First-principles data

* SrMg4ZnIn2 (R-3m): DFT (r2SCAN) absolute value of eQV_zz/h at the zinc nucleus 5.24 MHz, highest zero-field quadrupole resonance frequency of the Zn nuclei 1.57 MHz, In-site Vzz 8.24 ×10²¹ V/m², EFG asymmetry (In) 0.00, absolute value of eQV_zz/h at the indium nucleus 154 MHz, highest zero-field quadrupole resonance frequency of the In nuclei 25.6 MHz
* ZrCl (R-3m): r²SCAN+rVV10 absolute value of eQV_zz/h at the chlorine nucleus 1.27 MHz, highest zero-field quadrupole resonance frequency of the Cl nuclei 0.637 MHz
* KCeInSe3 (P21/m): r²SCAN+rVV10 absolute value of eQV_zz/h at the indium nucleus 112 MHz, highest zero-field quadrupole resonance frequency of the In nuclei 17.7 MHz
* ScMg2Al (Pmmm): DFT (r2SCAN) absolute value of eQV_zz/h at the aluminum nucleus 6.14 MHz, highest zero-field quadrupole resonance frequency of the Al nuclei 1.73 MHz